Simulation summary

- RuZnCd₅ (Immm, orthorhombic): r2SCAN+SOC (remark: doubtful: it includes the strain energy of another functional's geometry) E_mix (ref. RuZn₆ and RuCd₆, both Fm3̄m) 39.10 meV per atom